formula	system	functional	remark	log10 of the backward rate constant in site⁻¹ s⁻¹ at 300 °C and unit coverages
SiF4* → SiF3* + F* on Mo(321) precovered with 16.2 Si/nm²	1.11 nm² cell	harmonic transition-state theory on optB88-vdW//rev-vdW-DF2	the same calculation in rev-vdW-DF2 missed its lab check on clean surfaces' barriers; the surface itself rearranges	-0.5